[r2SCAN on HSE06 geometries] bixbyite In2O3 (Ia-3), interstitial O, charge +1, spin 1/2, about C1 symmetry, nucleus: In with 5 O at 2.07 to 2.20 Å, 2.92 Å from the atom with the most spin (remark: the isotropic part lacks core polarization): ¹¹⁵In isotropic hyperfine constant = -8.54 MHz, axial hyperfine parameter b for indium-115 (with A∥ = a + 2b) = 1.82 MHz
[PBEsol on HSE06 geometries] InGaZnO₄ (P2/m), Li-on-Zn substitution neighboring H in an interstitial position, Ga and Zn ordered in rows, charge +1, spin 1/2, about C1 symmetry, nucleus: In with 6 O at 2.14 to 2.29 Å and 1 H at 2.41 Å, 4.75 Å from the atom with the most spin (remark: the isotropic part lacks core polarization): ¹¹⁵In isotropic hyperfine constant = -34.6 MHz, axial hyperfine parameter b for indium-115 (with A∥ = a + 2b) = 0.83 MHz